DFT results

Ti2W5 (No. 166)
functional: PBEsol
stiffness matrix element C33: 405.1 GPa
stiffness matrix element C44: 94.88 GPa
Poisson's ratio (Voigt–Reuss–Hill average): 0.336

LaScZn2 (No. 123), La-site Ca, 1 in every 8 substituted
functional: r2SCAN
DOS near E_F (about ±0.4 eV): 0.822 states/eV per atom

Cs2LiIrBr6 (No. 164)
functional: LDA
volume: 27.9 Å^3/atom

ZrSnTe4 (Imma), (110) surface, 11.2 Å film
functional: r2SCAN
electron affinity: 5.25 eV